optB88-vdW predicts that Ti2CN (space group P4/mmm, tetragonal) has an average DOS within approximately ±0.2 eV of the Fermi level of 0.326 states/eV per atom and an average Fermi velocity of 5.815 10⁵ m/s. PBEsol predicts that NaLiTa2O6 (space group R3, rhombohedral) (remark: doubtful) has a CBM effective mass of 0.84 mₑ. PBEsol predicts that a (010) slab of Li4SiGeO6 (space group Cm, monoclinic) (9.5 Å thick film) has a VBM depth below vacuum of 6.0 eV. PBEsol gives a (100) slab of Fe2GaN (space group P21, monoclinic) (8.1 Å thick film) a magnetic moment per atom of 0.6 μB/atom. WC gives a (11-20) slab of PtCoO2 delafossite (8.6 Å thick film) an average DOS within approximately ±0.2 eV of the Fermi level of 0.553 states/eV per atom. r²SCAN gives Sn2SiGe3 (space group Cmc21) a formation enthalpy of 0.0 eV atom⁻¹. HSEsol gives a (110)-oriented film of Ge2N2O (about 9 Å thick, with arsenic in place of the outermost nitrogen) a VBM depth below vacuum of 6.0 eV. In experiments on Sb2S3 (antimonite, Pnma), the formation enthalpy is -34.656 kcal/mol (298 K). r2SCAN+D4 gives Sb2S3 (space group R-3m, rhombohedral) (remark: doubtful: it includes the strain energy of another functional's geometry) a formation enthalpy of -0.3 eV atom⁻¹. r²SCAN gives LiBiSeTe (space group Pmn21) a calculated lowest direct band-gap energy E_dir of 1.218 eV. PBE gives In3GaAlN5 (space group R3m, rhombohedral) an a-axis lattice constant of 3.405 Å and a unit-cell parameter c of 42.13 Å. PBE+D3(BJ) predicts that a 2D sheet of ordered GaSe0.5S0.5 (space group P3m1, trigonal) (2 layers thick) has a VBM depth below vacuum of 5.6 eV. HSEsol gives a (001) slab of AgReO4 scheelite (11.6 Å thick film) a CBM depth below vacuum of 4.8 eV.